hexagonal CsYS2 in P6_3/mmc, hexagonal / HSE06 / calculated band gap 3.2 eV
tetragonal VNbO5 in P4/nmm, tetragonal, uniaxial [100] strain of +1.5% / MN12-SX / calculated band gap 3.0 eV